DFT results

DFT-PBEsol run on HfO2, tetragonal, S.G. P42/nmc, 12.5% of cation sites occupied by Ti, Hf28Ti4O64 SQS supercell, one configuration, matched to the polar phase's (001) plane at +2% biaxial strain, own lowest-energy orientation (remark: not checked against measurements; the tetragonal cell is distorted, and is tetragonal only on average) finished: theoretical VBM–CBM gap (counting any defect levels) = 3.29 eV
DFT (LDA) run on hexagonal Al0.67Sc0.33N (layered, basal planes fixed flat) with 12.5% Ca cation-site occupancy and a compensating N-site vacancy fraction of 4.17%, relaxed lattice parameters and positions (zero stress), one Al26Sc16Ca6N46 SQS, no configurational averaging (remark: the same calculation in HSE06 missed its lab check) finished: theoretical VBM–CBM gap (counting any defect levels) = 1.07 eV
DD-PBE0 on r2SCAN+rVV10 geometries run on CdHfO3 [R3c] finished: theoretical VBM–CBM gap = 4.35 eV
DFT-PBEsol run on monoclinic P21/c HfO2 with 6.25% cation-site Ba doping and 3.12% of O sites vacant for charge compensation, Hf30Ba2O62 SQS supercell, one configuration, matched to the polar phase's (001) plane at 0% biaxial strain, own lowest-energy orientation (remark: not checked against measurements) finished: theoretical VBM–CBM gap (counting any defect levels) = 3.42 eV
hybrid DFT (HSE06) run on m-ZrO2 (space group P21/c) with substitutional La at 3.12% of cation sites and F at 1.56% of anion sites, relaxed lattice parameters and positions (zero stress), one Zr31LaO63F SQS, no configurational averaging (remark: not checked against measurements) finished: theoretical VBM–CBM gap (counting any defect levels) = 5.35 eV
hybrid DFT (HSE06) run on Pca2₁ Hf0.5Zr0.5O2 with 3.12% Zn on cation sites, compensated by vacancies on 1.56% of O sites, relaxed lattice parameters and positions (zero stress), one Zr16Hf15ZnO63 SQS, no configurational averaging (remark: not checked against measurements) finished: theoretical VBM–CBM gap (counting any defect levels) = 5.20 eV
HSE06 on r2SCAN+rVV10 geometries run on ZrO2, tetragonal, S.G. P42/nmc, 6.25% of cation sites occupied by Ge, Zr30Ge2O64 SQS supercell, one configuration, matched to the polar phase's (001) plane at -3% biaxial strain, own lowest-energy orientation (remark: not checked against measurements) finished: theoretical VBM–CBM gap (counting any defect levels) = 5.83 eV
HSE06 on r2SCAN+rVV10 geometries run on rock-salt AlN with 6.25% Zr substitution and 2.08% compensating cation vacancies (both per cation site), relaxed lattice parameters and positions (zero stress), one Al44Zr3N48 SQS, no configurational averaging (remark: this method missed its lab check) finished: theoretical VBM–CBM gap (counting any defect levels) = 3.32 eV
hybrid DFT (HSE06) run on wurtzite AlN doped with 4.17% Y on the cation sites, relaxed lattice parameters and positions (zero stress), one Al46Y2N48 SQS, no configurational averaging (remark: this method missed its lab check) finished: theoretical VBM–CBM gap (counting any defect levels) = 5.39 eV
hybrid DFT (HSE06) run on wurtzite Al0.75Sc0.25N with Zn on 8.33% of the cation sites and Hf on 8.33% of the cation sites, stress-free, one quasi-random Al28Sc12Hf4Zn4N48 cell (remark: this method missed its lab check) finished: theoretical VBM–CBM gap (counting any defect levels) = 3.43 eV
HSE06 on r2SCAN+rVV10 geometries run on Ce-doped antipolar orthorhombic Pbca ZrO2 with 6.25% of the cation sites occupied by Ce, Zr30Ce2O64 SQS supercell, one configuration, matched to the polar phase's (001) plane at 0% biaxial strain, own lowest-energy orientation (remark: not checked against measurements) finished: theoretical VBM–CBM gap (counting any defect levels) = 4.14 eV
hybrid DFT (HSE06) run on Be/Zr co-substituted wurtzite AlN with cation-site fractions of 12.5% Be and 12.5% Zr, relaxed lattice parameters and positions (zero stress), one Al36Be6Zr6N48 SQS, no configurational averaging (remark: this method missed its lab check) finished: theoretical VBM–CBM gap (counting any defect levels) = 3.48 eV